DFT results

CuFe₂Zr₃ (Cmmm), under biaxial strain of +2% in the (001) plane, other dimensions fixed by EAM (force field) -> ΔE vs. the undeformed cell 10.91 meV/atom, average of the two in-plane principal stresses (tension taken as positive) 5.187 GPa
Ga₂Se₂Te (I4₁md), -0.75% equibiaxial strain in (001) by MACE-MPA-0 (machine-learned potential) -> ΔE vs. the undeformed cell 0.594 meV/atom, average of the two in-plane principal stresses (tension taken as positive) -0.429 GPa
Al₂C₂Cr₃Nb (P3m1), -1% equibiaxial strain in (0001) by PET-MAD-S 1.6 (machine-learned potential) -> ΔE vs. the undeformed cell 2.254 meV/atom, average of the two in-plane principal stresses (tension taken as positive) -2.977 GPa
Au₃In₂Ni₄ (C2/m), under biaxial strain of +2% in the (001) plane, other dimensions fixed by PET-OMAD-S (machine-learned potential) -> ΔE vs. the undeformed cell 12.32 meV/atom, average of the two in-plane principal stresses (tension taken as positive) 6.430 GPa
HHfITe (R3m), sheared by +4.5% between the [1-100] and [0001] axes by PET-OMAD-S+D3(BJ) (machine-learned potential) -> ΔE vs. the undeformed cell 3.444 meV/atom, shear stress 1.187 GPa
Pd₈W (I4/mmm), sheared by +1.2% between the [100] and [001] axes by GFN1-xTB (tight binding) -> ΔE vs. the undeformed cell 0.409 meV/atom, shear stress 0.689 GPa
MgSc₄Se₈Zn (F-43m), -0.5% equibiaxial strain in (001) by PBEsol -> ΔE vs. the undeformed cell 0.290 meV/atom, average of the two in-plane principal stresses (tension taken as positive) -0.336 GPa
As₂Nb (C2/m), -3% equibiaxial strain in (100) by r2SCAN -> ΔE vs. the undeformed cell 29.70 meV/atom, average of the two in-plane principal stresses (tension taken as positive) -8.778 GPa
InAlO3 (R3c), -3% biaxial strain in the (10-10) plane by MACE-MPA-0+D3(BJ) (machine-learned potential) -> ΔE vs. the undeformed cell 17.81 meV/atom, average of the two in-plane principal stresses (tension taken as positive) -9.438 GPa
Hf₆Sb₂V (P-62m), sheared by +1.8% between the [1-100] and [0001] axes by MACE-MPA-0 (machine-learned potential) -> ΔE vs. the undeformed cell 1.513 meV/atom, shear stress 1.270 GPa
CdF₆Hf (P4/mmm), -1.5% equibiaxial strain in (001) by r2SCAN -> ΔE vs. the undeformed cell 7.637 meV/atom, average of the two in-plane principal stresses (tension taken as positive) -3.822 GPa
Pb3SnSe3Te (Amm2), -1% biaxial strain in the (001) plane by LDA -> ΔE vs. the undeformed cell 2.097 meV/atom, average of the two in-plane principal stresses (tension taken as positive) -1.129 GPa
CoFe₄Ni₃ (P4mm), under biaxial strain of +3% in the (100) plane, other dimensions fixed by MACE-MPA-0 (machine-learned potential) -> ΔE vs. the undeformed cell 26.70 meV/atom, average of the two in-plane principal stresses (tension taken as positive) 11.64 GPa
orthorhombic BaSi₂, -0.75% equibiaxial strain in (010) by PET-OMAD-S+D3(BJ) (machine-learned potential) -> ΔE vs. the undeformed cell 0.730 meV/atom, average of the two in-plane principal stresses (tension taken as positive) -0.585 GPa
HgSe₇TeZn₇ (P3m1), -1% [0001] uniaxial strain by Stillinger-Weber (force field) -> ΔE vs. the undeformed cell 0.582 meV/atom, uniaxial stress σ (positive in tension) -0.768 GPa
bronze-phase O₂Ti, -0.5% [100] uniaxial strain by rigid-ion Morse (force field) (remark: doubtful: it relaxed to a cell whose proportions differ from the given one's by over 8%) -> ΔE vs. the undeformed cell 0.057 meV/atom, uniaxial stress σ (positive in tension) -0.252 GPa
LaP₄ScY₂ (Imma), -1.5% equibiaxial strain in (001) by SOGGA11 -> ΔE vs. the undeformed cell 5.908 meV/atom, average of the two in-plane principal stresses (tension taken as positive) -2.577 GPa
O₂RbY (R-3m), sheared by +2.25% between the [11-20] and [1-100] axes by SevenNet-0 (machine-learned potential) -> ΔE vs. the undeformed cell 1.520 meV/atom, shear stress 1.230 GPa
Al₅NbTi₆ (Cmmm), under biaxial strain of +2.4% in the (010) plane, other dimensions fixed by PET-OMAD-S (machine-learned potential) -> ΔE vs. the undeformed cell 14.72 meV/atom, average of the two in-plane principal stresses (tension taken as positive) 5.813 GPa
Ir₇Zr (Fm-3m), +1% [110] uniaxial strain by PET-OMat-S (machine-learned potential) -> ΔE vs. the undeformed cell 2.076 meV/atom, uniaxial stress σ (positive in tension) 4.372 GPa
Hg₄STe₃ (P-43m), +0.75% equibiaxial strain in (001) by Stillinger-Weber (force field) -> ΔE vs. the undeformed cell 0.578 meV/atom, average of the two in-plane principal stresses (tension taken as positive) 0.392 GPa
BCo₆Hf₂ (Fm-3m), +0.75% equibiaxial strain in (001) by PBEsol -> ΔE vs. the undeformed cell 1.198 meV/atom, average of the two in-plane principal stresses (tension taken as positive) 2.464 GPa
As₃Ge₂Hg₂P (C2), +1% equibiaxial strain in (001) by PBEsol -> ΔE vs. the undeformed cell 1.733 meV/atom, average of the two in-plane principal stresses (tension taken as positive) 1.198 GPa
I₇Nb₃Te (P3m1), -1.6% [11-20] uniaxial strain by PET-OMAD-S+D3(BJ) (machine-learned potential) -> ΔE vs. the undeformed cell 2.104 meV/atom, uniaxial stress σ (positive in tension) -1.428 GPa